Simulation summary

r2SCAN+rVV10 gives Cs2MgBr3Cl [Immm, orthorhombic] an effective hole mass parallel to b of 4.2 mₑ, a hole effective mass along a of 12 mₑ and a hole effective mass along the c axis of 15 mₑ.
r²SCAN predicts that Na3Mg2H7 [I4/mmm, tetragonal] has a mh (∥ ab) of 1.0 mₑ and a hole effective mass along the c axis of 1.1 mₑ.
r2SCAN+rVV10 predicts that NaMnScTe3 [Cmcm, orthorhombic] has an effective hole mass parallel to b of 0.54 mₑ, a hole effective mass along a of 1.4 mₑ and a hole effective mass along the c axis of 2.3 mₑ.
r2SCAN+rVV10 predicts that MgB3O3(OH)5·5H2O [P-1, triclinic] has a hole mass 3° off the a-axis of 4.9 mₑ.
r²SCAN predicts that KAc(NH2)4 [C2/c] has a hole mass 2° off the a-axis of 2.7 mₑ, a hole mass 2° off the ab-plane normal of 8.4 mₑ and an effective hole mass parallel to b of 16 mₑ.
r2SCAN+rVV10 predicts that RaLa2ZnS5 [I4/mcm, tetragonal] has a mh (∥ ab) of 0.84 mₑ and a hole effective mass along the c axis of 0.85 mₑ.
r²SCAN gives B2CS [I-42d, tetragonal] a mh (∥ ab) of 0.37 mₑ and a hole effective mass along the c axis of 0.36 mₑ.
r²SCAN predicts that Na3AuH4 [Pmn2_1, orthorhombic] has a hole effective mass along the c axis of 0.34 mₑ, a hole effective mass along a of 3.3 mₑ and an effective hole mass parallel to b of 4.2 mₑ.
r²SCAN gives weberite-type Nd3NbO7 [Pnma, orthorhombic] a hole effective mass along the c axis of 1.6 mₑ, an effective hole mass parallel to b of 2.2 mₑ and a hole effective mass along a of 8.7 mₑ.
r²SCAN gives lanthanum orthotellurate (La2TeO6) [P321, trigonal] a mh (∥ ab) of 13 mₑ and a hole effective mass along the c axis of 2.4 mₑ.
r²SCAN predicts that Sr3Fe2N4 [Pnna] has an effective hole mass parallel to b of 1.7 mₑ, a hole effective mass along the c axis of 2.8 mₑ and a hole effective mass along a of 3.2 mₑ.
r²SCAN predicts that LaZn3N3 [P6_3/mmc, hexagonal] has a mh (∥ ab) of 0.71 mₑ and a hole effective mass along the c axis of 4.6 mₑ.
r2SCAN+rVV10 predicts that Cd4SeS3 [R3m, rhombohedral] has a mh (∥ ab) of 0.69 mₑ and a hole effective mass along the c axis of 29 mₑ.
r²SCAN gives CaIn2F8 [C2/m] an effective hole mass parallel to b of 3.1 mₑ, a hole mass 2° off the ab-plane normal of 3.8 mₑ and a hole mass 2° off the a-axis of 17 mₑ.
r2SCAN+rVV10 gives TlP2 [P2_1/c, monoclinic] a hole mass 16° off the a-axis of 0.22 mₑ, an effective hole mass parallel to b of 0.23 mₑ and a hole mass 16° off the ab-plane normal of 5.6 mₑ.
r²SCAN predicts that CaPd(CO3)2 [R-3] has a mh (∥ ab) of 4.2 mₑ.
r²SCAN gives KTeO2Br [P21/m] an effective hole mass parallel to b of 0.83 mₑ and a hole effective mass along the c axis of 7.5 mₑ.
r2SCAN+rVV10 gives CuPO4 [Cc] a hole mass 11° off the a-axis of 1.4 mₑ, a hole mass 11° off the ab-plane normal of 8.9 mₑ and an effective hole mass parallel to b of 9.4 mₑ.
r2SCAN+rVV10 gives GeOF2 [P2_1, monoclinic] a hole mass 3° off the a-axis of 4.6 mₑ, an effective hole mass parallel to b of 18 mₑ and a hole mass 3° off the ab-plane normal of 37 mₑ.
r2SCAN+rVV10 predicts that NH4SCN [P21/c] has a hole mass 7° off the a-axis of 2.1 mₑ, an effective hole mass parallel to b of 5.3 mₑ and a hole mass 7° off the ab-plane normal of 7.3 mₑ.
r2SCAN+rVV10 gives LiClF [P-1, triclinic] a hole mass 9° off the a-axis of 4.5 mₑ and a hole effective mass mh* at 9° from [010] of 31 mₑ.
r²SCAN gives Tl2OsCl2F4 [C2/m, monoclinic] an effective hole mass mh along the reciprocal axis a* of 25 mₑ.
r2SCAN+rVV10 predicts that C23H18Ag2N12 [P1] has a hole effective mass mh* at 13° from [010] of 3.7 mₑ, an effective mass of holes at 14° to the bc-plane normal of 18 mₑ and an effective hole mass along the ab-plane normal of 42 mₑ.
r2SCAN+rVV10 predicts that β-cesium lead iodide dibromide has a mh (∥ ab) of 0.34 mₑ and a hole effective mass along the c axis of 0.16 mₑ.
r²SCAN gives CdRhNpO6 [P-31c, trigonal] a mh (∥ ab) of 1.6 mₑ and a hole effective mass along the c axis of 2.1 mₑ.
r²SCAN predicts that AcBiTiO6 [P-31c] has a mh (∥ ab) of 7.7 mₑ and a hole effective mass along the c axis of 4.2 mₑ.
r²SCAN gives Rb2Cd2PoO6 [C2/m, monoclinic] an effective hole mass parallel to b of 2.6 mₑ, a hole mass 8° off the a-axis of 8.1 mₑ and a hole mass 8° off the ab-plane normal of 31 mₑ.
r²SCAN gives Li4Lu2O5 [Cmmm] a hole effective mass along the c axis of 0.35 mₑ, a hole effective mass along a of 3.3 mₑ and an effective hole mass parallel to b of 8.4 mₑ.
r²SCAN predicts that NaNF [P2_1/c, monoclinic] has a hole effective mass along the c axis of 2.1 mₑ and an effective hole mass parallel to b of 10 mₑ.
r2SCAN+U gives La2NiCoO6 [P2_1/c, monoclinic] a hole mass 2° off the a-axis of 0.57 mₑ, an effective hole mass parallel to b of 0.59 mₑ and a hole mass 2° off the ab-plane normal of 1.2 mₑ.
r2SCAN+rVV10 gives Cs8HBr4Cl3 [R-3m, rhombohedral] a mh (∥ ab) of 16 mₑ and a hole effective mass along the c axis of 15 mₑ.
r2SCAN+U gives CuNiP2O7 [P-1] a hole mass 10° off the a-axis of 18 mₑ, a hole effective mass mh* at 18° from [010] of 23 mₑ and a hole mass 15° off the ab-plane normal of 44 mₑ.